{"compound": "the reaction Al(iPr-amd)I2* → Al(iPr-amd)I* + I* on Al-terminated θ-CuAl2(001)", "system": "iPr-amd: N,N'-diisopropylacetamidinate", "method": "optB88-vdW//rev-vdW-DF2", "remark": "the same calculation in rev-vdW-DF2 missed its lab check", "activation barrier relative to the adsorbed reactant [eV]": 0.08, "apparent activation barrier, referenced to the gas-phase reactant [eV]": -1.38}
{"compound": "reaction Ru(hfac)2(CO)2* → Ru(hfac)2(CO)* + CO* on Ru(0001)", "system": "hfac: hexafluoroacetylacetonate", "method": "rev-vdW-DF2", "remark": "this method missed its lab check", "activation barrier relative to the adsorbed reactant [eV]": 0.33, "apparent activation barrier, referenced to the gas-phase reactant [eV]": -3.02}
{"compound": "reaction Mo(NH)* → Mo* + NH* on Mo/N-terminated β-Mo2N(001)", "method": "RPBE//rev-vdW-DF2", "remark": "the program warned about an electronic state; the saddle has no imaginary mode on a rigid slab; the barrier may be too low, as DFT didn't follow the whole path", "activation barrier relative to the adsorbed reactant [eV]": 1.08}
{"compound": "loss of the acac ligand from Al(acac)I2* yielding AlI2* + acac* on the Al/Ni termination of NiAl(110)", "system": "acac: acetylacetonate", "method": "RPBE//rev-vdW-DF2", "remark": "the path may rise further; only an estimate, as no saddle converged; further bonds break past the saddle; the reactant is unbound in this method, so this means little", "activation barrier relative to the adsorbed reactant [eV]": 0.44}
{"compound": "SiCl2CH2CHCH2(ads) → CH2CHCH2(ads) + SiCl2(ads) on RhSi(011) with Si termination, MnP structure type, axes b < a < c", "method": "rev-vdW-DF2", "remark": "this method missed its lab check", "activation barrier relative to the adsorbed reactant [eV]": 0.35}
{"compound": "MoF6* → MoF5* + F* on Si-terminated tetragonal MoSi2(112) with 16.9 preadsorbed Si atoms/nm²", "system": "A = 1.24 nm²", "method": "r²SCAN+rVV10//rev-vdW-DF2", "remark": "the same calculation in rev-vdW-DF2 missed its lab check on clean surfaces' barriers; the layer rearranges into a lower form than its reference; the layer has a lower arrangement that the search missed; the surface itself rearranges; counts from the reactant's rearranged layer; only an estimate, as no saddle converged; further bonds break past the saddle", "activation barrier relative to the adsorbed reactant [eV]": 0.04}
{"compound": "the reaction PF2O* → PFO* + F* on Mo(110)", "method": "RPBE//rev-vdW-DF2", "activation barrier relative to the adsorbed reactant [eV]": 0.52}
{"compound": "the reaction CHCHCHC* → CCHCHC* + H* on Rh(211)", "method": "r²SCAN+rVV10//rev-vdW-DF2", "remark": "the same calculation in rev-vdW-DF2 missed its lab check; the slab's lower magnetic state isn't used", "activation barrier relative to the adsorbed reactant [eV]": 0.77}
{"compound": "the reaction Ir(C2H4)2(Cp)* → Ir(C2H4)2* + (Cp)* on Ir(111)", "method": "rev-vdW-DF2", "remark": "this method missed its lab check; the path may rise further; only an estimate, as no saddle converged", "activation barrier relative to the adsorbed reactant [eV]": 0.56, "apparent activation barrier, referenced to the gas-phase reactant [eV]": -0.51}
{"compound": "SiClCH3* ⟶ SiCH3* + Cl* at the Si-terminated (011) facet of IrSi (lattice constants b < a < c)", "method": "RPBE//rev-vdW-DF2", "activation barrier relative to the adsorbed reactant [eV]": 0.24}
{"compound": "Al–F bond scission on Al-terminated Al3Ta(110) (*Al(N(CH3)2)F2 → *Al(N(CH3)2)F + *F)", "method": "r²SCAN+rVV10//rev-vdW-DF2", "remark": "the same calculation in rev-vdW-DF2 missed its lab check; the top lies below the separated reactants or products", "activation barrier relative to the adsorbed reactant [eV]": 0.81, "apparent activation barrier, referenced to the gas-phase reactant [eV]": -2.22}
{"compound": "the reaction Ni(tmeda)* → Ni* + tmeda* on Si-terminated NiSi2(111)", "system": "tmeda: tetramethylethylenediamine", "method": "rev-vdW-DF2", "remark": "this method missed its lab check", "activation barrier relative to the adsorbed reactant [eV]": 0.48}